{"compound": "MnFrBr3(10-10) surface", "space_group": "No. 194", "system": "d_slab = 13.2 Å", "method": "GGA-PBEsol", "remark": "not the ground state", "ionization energy [eV]": 4.4}